First-principles data

When TlPaF₆ (thallium protactinium fluoride) (P4₂/m) is calculated with HSE06 hybrid DFT, the calculated band gap E_g is 4.4 eV.

When Cu2ZnTiSe4 (I-4) is calculated with r²SCAN+rVV10, the calculated band gap E_g is 0.8 eV.

We ran HSE06 hybrid DFT on Lu₂SbS₃I₃ (P2₁/m) and found that its calculated band gap E_g is 2.4 eV.

We ran DFT (PBE) on Cs₂TlVS₄ (cesium thallium vanadium sulfide) (I4̄2m) and found that its calculated band gap E_g is 2.0 eV.

When Li₃ScS₃ (lithium scandium sulfide) (P6₃mc) is calculated with r2SCAN meta-GGA, the calculated band gap E_g is 1.9 eV.

We ran r2SCAN meta-GGA on LuHfTaO₆ (lutetium hafnium tantalum oxide) (C2/c) and found that its calculated band gap E_g is 4.4 eV.

When Cs3NbTe4 (P-421c) is calculated with HSE06 hybrid DFT, the calculated band gap E_g is 2.1 eV.

When Sr₂GeP₄ (I4̄2d) is calculated with DD-r²SCANH with spin-orbit coupling, the calculated band gap E_g is 1.4 eV.

We ran DD-r²SCANH with spin-orbit coupling on Tl₃TaPo₄ (I4̄3m) and found that its calculated band gap E_g is 1.1 eV.

We ran r2SCAN meta-GGA on yttrium borate (Pnma) and found that its calculated band gap E_g is 5.5 eV.

We ran DFT (PBE) on MgTa₂B₆ (magnesium tantalum boride) (P6/mmm) and found that its calculated band gap E_g is 0.0 eV.

We ran DFT (PBE) on LuSF (P-3m1) and found that its calculated band gap E_g is 2.5 eV.

When SrGaTaO₅ (strontium gallium tantalum oxide) (C2/c) is calculated with HSE06 hybrid DFT, the calculated band gap E_g is 5.2 eV.

When RbNaIrO₄ (rubidium sodium iridium oxide) (C2/c) is calculated with r²SCAN+rVV10, the calculated band gap E_g is 0.8 eV.

We ran GW (G0W0@r²SCAN) on Rb₃BAs₂ (C2/c) and found that its calculated band gap E_g is 2.8 eV.

We ran HSE06 hybrid DFT on KNaSe (potassium sodium selenide) (Pnma) and found that its calculated band gap E_g is 3.1 eV.